Compound & Case & Functional & Remark & Result \\
\hline
(N_O + F) near the a-SiO$_2$/a-InGaZnO$_4$ interface (model 2) & z = 3.5 Å into amorphous InGaZnO$_4$, with z = 0 at interface 1 & hybrid DFT (HSE06) & one site in one model; one charge is only metastable; the glass itself may hold the carrier; includes a wider rearrangement of the stack; this method missed its lab check & thermodynamic charge-state transition energy (+1/0) measured from the valence band top of amorphous InGaZnO$_4$ 2.66 eV \\
an O vacancy with added 2 H near the interface of amorphous Al2O3 on amorphous InGaZnO4 & 5.1 Å into the amorphous Al2O3 from interface 2 & HISS & one site in one model; the passivant doesn't stay bonded at the defect; includes a wider rearrangement of the stack; an unsure charge correction; the same calculation in HSE06 missed its lab check & thermodynamic charge-state transition energy (+4/+2) measured from the valence band top of amorphous InGaZnO$_4$ 3.36 eV \\